When InGaAl2P4 (space group R3m) is calculated with PBEsol, the hole effective mass (harmonic mean over directions) is 0.288 m_0.
We ran r²SCAN on tetragonal PtPdSb4 (space group P4/mmm, No. 123) and found that its atomic volume is 23.9 Å3/atom.
We ran HSE06 on orthorhombic Nb3W6Ta2Mo (space group Immm, No. 71) and found that its atomic volume is 16.5 Å3/atom.
When PtNi7 (space group P-6m2) (-2.4% biaxial strain in the (0001) plane) is calculated with MEAM (force field), the atomic volume is 11.1 Å3/atom.
When cubic LuMg2La (space group Fm-3m, No. 225) is calculated with SOGGA, the E_form is -0.06 eV per atom.
We ran BLYP+D3(BJ) on MgGa2Te4 (space group Ama2) (remark: doubtful: it includes the strain energy of another functional's geometry) and found that its E_form is -0.45 eV per atom.
When trigonal SrTa2O6 (space group P-31m, No. 162) ((10-10)-plane biaxial strain: +1.2%) is calculated with HSE06, the cell length c is 5.408 Å, the density ρ is 6.831 g/cm³, the avg. NN distance rNN is 2.051 Å, the minimum distance from O to its nearest neighbors is 1.984 Å, the longest O bond length in the first coordination shell is 1.993 Å and the ε⊥ (normal to the (10-10) plane) is -0.848 %.
We ran HSE06 on orthorhombic Au2InBi (space group Pmmm, No. 47) and found that its density of states within about 0.2 eV of the Fermi energy is 0.382 states/eV per atom and its ⟨vF⟩ is 11.23 10⁵ m/s.
We ran r²SCAN on HfZrIr6B (space group F-43m) (+1.5% biaxial strain in the (001) plane) and found that its calculated energy gap is 0.00 eV.
When hexagonal Mg2Cu3Ge (space group P63/mmc, No. 194) is calculated with PBEsol, the atomic volume is 14.4 Å3/atom.
When Mn2O3 (space group R-3) (-2% biaxial strain in the (0001) plane) is calculated with r²SCAN, the softest optical mode frequency at q = 0 (negative if unstable) is -63.36 cm-1.
We ran MVS on alpha-AgGaO2 (space group R-3m) (+2.25% biaxial strain in the (0001) plane) and found that its electron effective mass is 0.36 m_0.